Simulation summary

Q: What does r2SCAN give for Tl₂MnGeTe₄ in I-42m, No. 121?
A: The shear modulus is 12 GPa and the Young's modulus is 31 GPa.

Task: estimate the r2SCAN+U result for Ca₃Fe₄V₆O₂₄ in P-1, No. 2.
Answer: volume 13.4 Å³ per atom

Task: estimate the r2SCAN result for the (110) surface of Pr₂Al₂Ge in Immm, No. 71.
Answer: work function 3.74 eV

Q: What does r2SCAN+rVV10 give for Ca₃Pd₄Bi₈ in Pbam, No. 55?
A: The magnetic moment is 0.00 μB per atom.

Q: What does r2SCAN give for Li₂SiO₃ in Cmc2₁, No. 36?
A: The electronic permittivity by r2SCAN is 2.56.

Task: estimate the r2SCAN, with faces that a learned potential relaxed and DFT didn't result for Fe₂Zn₅ in P4/mbm, No. 127.
Answer: formation energy of a 5 nm particle, from slabs that a learned potential relaxed and DFT didn't 0.194 eV per atom

Q: What does r2SCAN+U+rVV10 give for pyroxene SrMnGe₂O₆?
A: The volume is 12.9 Å³ per atom.

Q: What does DD-RSH-CAM with spin-orbit coupling give for CdAs₂ in I4₁22, No. 98?
A: The calculated band gap is 0.92 eV.
Experiment gives it a band gap of 1.0 eV (298 K).

Task: estimate the HSE06+D3 result for Bi3InTe6 in R3m.
Answer: calculated band gap 0.23 eV

Q: What does G0W0 with spin-orbit coupling give for Ba3Se2O9 in P63/mmc?
A: The calculated band gap is 4.81 eV.

Task: estimate the r2SCAN result for CuCd₂GaTe₄ in I-42m, No. 121.
Answer: formation energy -0.43 eV per atom

Task: estimate the r2SCAN result for UIr in Cmcm, No. 63.
Answer: bulk modulus 147 GPa